formula; space group; case; method; remark; result
C3Si5; I-42m; -; HSE06; -; ω_max(Γ) of the simulation cell 755.1 cm^-1
L10 PtPd; P4/mmm; on the lattice of MnPd; MACE-MPA-0 (machine-learned potential); doubtful: it relaxed to a cell whose proportions differ from the given one's by over 8%; ω_max(Γ) of the simulation cell 183.7 cm^-1
Li3CrMo2O6; C2/m; -; r2SCAN; "not the ground state; doubtful"; "ω_max(Γ) of the simulation cell 644.4 cm^-1; maximum site-projected spin moment 2.296 Bohr magnetons; energy relative to the composition-weighted average of LiMoO2 and LiCrO2 in their R-3m forms 45.59 meV atom⁻¹"
LuFBr2; Immm; -; HSE06+D3(BJ); -; ω_max(Γ) of the simulation cell 523.6 cm^-1